Simulation summary

Zr6Os7Al16 (Fm-3m) was studied in DFT (r2SCAN), where its volume equals 16.1 Å³ per atom.

Sc2Ni6C (P4/mmm, tetragonal) was studied in DFT (r2SCAN), where its formation energy equals -0.32 eV per atom.

Within r²SCAN+rVV10, Tl2AuSbBr6 (P1) is found to have a volume of 32.9 Å³ per atom.

Within DFT (r2SCAN), Ca4PtAgAu2 (R-3m) is found to have an elastic constant (C11) of 84.2 GPa, an elastic constant (C12) of 42.7 GPa, an elastic constant (C13) of 36.1 GPa, an elastic constant (C33) of 94.6 GPa, an elastic constant (C44) of 20.9 GPa and an elastic constant (C14) of -1.9 GPa.

Within DFT (r2SCAN), Y2RuSi2 (C2/m, monoclinic) is found to have a calculated band gap of 0.00 eV.

NiRh7 (Fm-3m, cubic) was studied in DFT (r2SCAN), where its permittivity at 633 nm (ε1) equals -36 and its permittivity at 633 nm (ε2) equals 29.

Within r²SCAN+rVV10, BiSn4Te7 (P-3m1, trigonal) is found to have a nearest neighbours (Sn–Te) of 2.96 Å and a nearest neighbours (Bi–Te) of 3.14 Å.

Within r²SCAN+rVV10, LaSnBr5 (P21/m, monoclinic) is found to have a mean Bader charge (La) of 1.99 e, a mean Bader charge (Sn) of 1.19 e and a mean Bader charge (Br) of -0.64 e.